Calculated properties

Mg-Ga compound MgGa$_{12}$ (Im$\bar{3}$) by PBEsol (remark: without LO-TO splitting) → ω$_{max}$(Γ) 250 1/cm
Pd-Ga-Al compound Pd$_{2}$Ga$_{2}$Al, (10-10) film, ~11 Å thick, indexed on the ordered crystal's axes by TM → work function φ 4.63 eV
La-Ru-Pd-Al compound LaRuPd$_{2}$Al$_{4}$ (R$\bar{3}$m), point defect $\mathrm{V_{La}}^{×}$, 32-atom supercell, referenced to the pure elements by rMS-RPBEl (remark: doubtful: it includes the strain energy of another functional's geometry) → E$_{f}$ 3.57 eV
Mg2La3Pt2AuIn (Amm2), neutral Mg-on-In antisite, 36-atom cell by PBEsol → average DOS within approximately ±0.4 eV of the Fermi level 0.692 states/eV per atom